r²SCAN gives interstitial O near the interface of SiO₂ with GaN of either polarity (0.2 Å into the GaN from interface 1, the Ga face, (0001), of GaN against SiO2, bonded to 2 Ga + 1 N at charge +2, bonded to 3 Ga at charge -2) (remark: one site in one model; shallow levels aren't counted) a stable charge state at the VBM of GaN of 0.00 e and a lowest-energy charge state with the Fermi level at the GaN CBM of -2 e.

HISS gives nitrogen vacancy near the Al₂SiO₅/GaN(0001) interface (3.5 Å into the GaN from interface 2, the N face, (000-1), of GaN against Al2SiO5, at a site bonded to 4 Ga) (remark: one site in one model; shallow levels aren't counted) a stable charge state at the VBM of GaN of 3 e and a lowest-energy charge state with the Fermi level at the GaN CBM of -1 e.